Calculated properties

Calculations on Pd2Hf2Mg (P4/mbm) with DFT-PBE yield a mass density of 10.22 g/cm^3, an energy relative to competing phases of 44 meV/atom, an atomisation energy per atom of 4.90 eV per atom and a DOS(EF) of 0.66 per eV per atom. Calculations on Be4YKN4 (P4/nbm) with DFT-HSE06 yield a computed bandgap energy of 3.35 eV. Calculations on ordered NiGa0.5Al0.5 (Fm-3m) (compare: mixture) with DFT-PBEsol yield a PBEsol equilibrium volume of 11.77 A^3/atom and an E_form at the PBEsol level of -0.546 eV per atom. With r2SCAN+rVV10, we obtain for WPb3O6 (R3) a net magnetization of 0.00 μB/atom. With DFT-PBE, we obtain for Al2SrTe4 (I422) an enthalpy of formation of -0.84 eV per atom. Calculations on OsThCrO6 (P312) with r2SCAN+U yield a computed direct band gap of 1.64 eV. With a study of an altermagnet's splitting in HSE06 (with r2SCAN+U's k-mesh correction), we obtain for PdF2-type NiF2 (Pa-3) (remark: from a coarse k-mesh) a HSE06 mean altermagnetic band splitting of 0.022 eV. Calculations on ReNpUB6 (Pbam) with DFT-r2SCAN yield a mass density of 12.46 g/cm^3, an energy relative to competing phases of 15 meV/atom, an atomisation energy per atom of 6.66 eV per atom and a DOS(EF) of 0.33 per eV per atom. Calculations on Co9O10 (P-1) with r2SCAN+U yield an enthalpy of formation of -1.14 eV per atom. Calculations on MnNa2O2 (Cccm) with DFT-r2SCAN yield a net magnetization of 0.00 μB/atom. Calculations on NdCrOS (P4/nmm) with DFT-r2SCAN yield an average volume per atom of 17.1 A^3/atom. With DFT-r2SCAN, we obtain for NiMgLa2O6 (R-3) an enthalpy of formation of -2.83 eV per atom.